DFT results

When the band of the torsion of OH bonded to Hf (one mode per cell) at the reacting site before the step O-Hf(C5H5)(NMe2)(OH)* + H2O → O-Hf(C5H5)(OH)2* + HNMe2 (earlier: HfCp(NMe2)3 binds at O-H and loses NMe2 as HNMe2, then H2O replaces the grafted group's NMe2 with OH, releasing HNMe2) on α-cristobalite SiO2(101) with a single-silanol density of 4.9 nm⁻² (simulation cell of 1.6 nm²) is calculated with PBEsol (remark: such values missed their lab check in r2SCAN+rVV10; less sure, as it couples to atoms that were held), the harmonic vibrational wavenumber ν̃ is 601 cm-1.